DD-RSH-CAM predicts that Cr on Hf's site in HfZrO4 [P-1] (an ordered alloy) has a d<sub>min</sub>(Cr–O), q = -2 of 1.99 Å and an off-center displacement of Cr (charge state -2) of 0.50 Å.